Computed values

ScFeSi (Pnma) by DFT (r2SCAN) → rms displacement at 298 K (Sc, a) 0.072 Å, rms displacement at 298 K (Sc, b) 0.073 Å, rms displacement at 298 K (Sc, c) 0.071 Å, rms displacement at 298 K (Fe, a) 0.071 Å, rms displacement at 298 K (Fe, b) 0.078 Å, rms displacement at 298 K (Fe, c) 0.069 Å